Simulation summary

the gas-phase bond fission of SbH2(SiH3) yielding SbH(SiH3) + H was studied in ωB97M-V//ωB97X-D3(BJ) (remark: not checked against measurements), where its BDE at 0 K equals 2.75 eV.
Within PBE0-D3(BJ)//ωB97X-D3(BJ), the gas-phase bond fission of CH2FI yielding CHFI + H (remark: not checked against measurements) is found to have a BDE at 0 K of 4.03 eV.